Computed values

Calculations on AlBr<sub>2</sub>I on Al-terminated γ-TiAl(110) with detailed balance with unit sticking on rev-vdW-DF2 (remark: this method missed its lab check on binding energies) yield a log10 of the desorption rate constant in s⁻¹ (200 °C) of -5.2, a log10 of the desorption rate constant in s⁻¹ (300 °C) of -1.3 and a log10 of the desorption rate constant in s⁻¹ (400 °C) of 1.4.